First-principles data

Crystal  Symmetry  Functional  Heat of formation [eV atom⁻¹]
Sn4S5Se3  Cm  PET-OMat-S (machine-learned potential)  -0.4